Computed values

When Pd on Ga's site in GaAl3P4 [P-43m] (an ordered alloy) is calculated with HSE06 hybrid DFT, the minimum Pd–P interatomic distance in charge state +1 is 2.33 Å, the off-center displacement of Pd (charge state +1) is 0.20 Å, the minimum Pd–P interatomic distance in charge state -1 is 2.37 Å and the off-center displacement of Pd (charge state -1) is 0.14 Å.